DFT results

S* on W(110), 1.8 × 10¹⁴ S atoms/cm², lowest-energy position
functional: rev-vdW-DF2
frequency ν of the softest of the three localized S modes with the host held fixed: 139 cm-1
middle of the three vibrational frequencies of S (host atoms fixed): 236 cm-1
highest of the three S normal-mode frequencies in a rigid host: 335 cm-1